DFT results

Calculations on Cu₂SrSi (space group P6₃/mmc) with r2SCAN meta-GGA yield a solar-weighted absorptance of a planar surface of 44 %, a plasmonic figure of merit −ε′/ε″ at 633 nm of 0.21, a 633 nm reflectivity of 60 % and a luminous transmittance T_lum at a film thickness of 10 nm of 41 %.